O hopping along CH2(for O)-Si⁴⁺-CH2(for O) at a Si(001)/SiO2 interface, model A (around 10: Si-O-Si 134° and 118°) at +7.0% strain by hybrid DFT (HSE06) -> energy change in the hop -0.400 eV, migration barrier 4.31 eV
oxygen diffusion via Si⁰–Si²⁺–O in Si(001)/SiO2 interface model B (entry 20, d(Si–Si) = 2.36 Å, ∠Si–O–Si = 142°) by HSE06 (VASP, on relaxed structures, hybrid on mesh: True, mesh: 3) -> formation energy relative to the atom in crystalline Si -1.20 eV
a Σ9(221) grain boundary in Cu with its roomy atom taken out by r2SCAN (our DFT code, on a learned potential's structure) -> specific resistance 0.187 fΩ m²
S-decorated (10-13) grain boundary of Ru (interstitial site no. 1) by PET-MAD (a learned potential) -> segregation energy per defect -0.27 eV, excess volume 0.461 Å
Σ3(112) tungsten grain boundary with silicon segregated to interstitial site 1 by DFT (r2SCAN) -> excess volume 1.14 Å, specific resistance 1.950 fΩ m²
S for Si in plane 5 (site 4, with 4 Si as neighbours) at a contact of amorphous Ti0.50(Si,Ge)0.50 on Si0.5Ge0.5, wide sample 5 by a tunnelling model on HSE06+SOC -> log10 of the contact resistivity in Ω cm² -9.19
the insertion of AlF into H3C-SiH3 by CCSD(T) (Psi4, basis: cc-pV(T+d)Z) -> insertion barrier 192.68 kJ/mol
Si hopping along O-Si⁴⁺-O at a Si(001)/SiO2 interface, model A (around 17: Si-O-Si 142° and 165°) by HSE06 (VASP, on relaxed structures, arrangements: 3, test path: True) -> migration barrier 0.3 eV
a Σ19(331) grain boundary in Ir with O in hole 1 by LDA (CP2K, on a learned potential's structure) -> specific resistance 0.746 fΩ m²
oxygen on Ag(111) at +6.5% strain by HSE06 (our DFT code, free layers: 3, k points: 16, layers: 6, vacuum ang: 18) -> O adsorption energy at 1/4 ML -0.15 eV, change in work function at 1/4 ML 1.22 eV
Cu Σ27(115) with O_i at site 2 and S_Cu at the loose GB site by r2SCAN (VASP, on a learned potential's structure, cutoff ev: 450, mesh ang: 32) -> segregation energy per defect -0.37 eV
P substituting for Ge in the amorphous Ti0.62(Si,Ge)0.38 contact film on Si0.5Ge0.5 (site 9, 9 Ti neighbors, sample 1) by HSE06 (VASP, unrelaxed, k points: 2) -> segregation energy from the bulk -1.77 eV, shift of the electron barrier -0.007 eV
Bi hop via Si(0)-Si(I)-O (entry 66, Si-Si distance 2.44 Å, Si-O-Si angle 167°) in model B of the Si(001)-SiO2 interface by r2SCAN (VASP, on a learned potential's structure, mesh: 2) -> formation energy relative to the atom in crystalline Si 2.19 eV
O_ads on Ru(0001) covered with one monolayer of Pd and then dosed with 1 L of O2 at 450 K by kinetic Monte Carlo on the mean of r2SCAN and BEEF-vdW -> oxygen coverage 0.00 ML
sulfur dopant replacing silicon at site 2 of atomic plane 3 (coordinated by 4 Si) at the interface between silicon and amorphous Ni0.50Si0.50, sample 4 by HSE06+SOC -> segregation energy from the bulk -1.69 eV, shift of the electron barrier -1.015 eV
atomic oxygen on an Os monolayer on Pt/Os(0001) at a strain of +4% by HSE06 (our DFT code) -> O adsorption energy at 1/4 ML -3.65 eV, change in work function at 1/4 ML -0.29 eV
As_Si at the a-Ti0.50Si0.50/Si contact (sample 10, plane 1, site 2, neighbours: 2 Ti, 2 Si) by HSE06 (VASP, unrelaxed) -> segregation energy from the bulk -0.87 eV, shift of the electron barrier -0.330 eV
Σ11(113) cobalt grain boundary containing an interstitial carbon impurity at site 1 by r2SCAN (our DFT code, grain ang: 15, mesh ang: 45, relaxed ang: 10) -> segregation energy per defect -0.7 eV, boundary energy -0.52 J/m²
substitutional B on Si site 2 (2 Ge and 2 Si neighbors) in layer 3 of the a-Ti0.62(Si,Ge)0.38/Si0.5Ge0.5 interface (sample 1) by r2SCAN (VASP, unrelaxed, k points: 2) -> segregation energy from the bulk -0.19 eV, shift of the electron barrier 0.429 eV
Ga substituting for Ge in plane 4 (site 3, 1 Ge and 3 Si neighbors) at the a-Ti0.50(Si,Ge)0.50/Si0.5Ge0.5 interface, sample 4 by HSE06+SOC -> segregation energy from the bulk -0.54 eV, shift of the electron barrier 0.549 eV
CO2 leaving F(H3SiO)2Si-OCOF by ωB97M-V (Psi4, def2-TZVPD) -> barrier 0.952 eV, reaction energy -0.860 eV
(10-11) ruthenium grain boundary with one C atom in interstitial void 3 and one substituted on the loosely packed Ru site per 2-fold supercell by r2SCAN (VASP, on a learned potential's structure, cutoff ev: 450, mesh ang: 32, semicore: True) -> segregation energy per defect 0.0800 eV, boundary energy 0.69 J/m²
B hopping along Si⁰-Si³⁺-S(for O) at a Si(110)/SiO2 interface, model C (entry 1: Si-Si 2.43 Å, Si-O-Si 123°) at -3.0% strain with charge +1 by r2SCAN (VASP, on a learned potential's structure) -> energy change in the hop -0.880 eV
a Σ27(115) grain boundary in Cu with S for its roomy atom by r2SCAN (our DFT code, on a learned potential's structure, mesh ang: 45) -> segregation energy per defect -0.37 eV, boundary energy 0.45 J/m²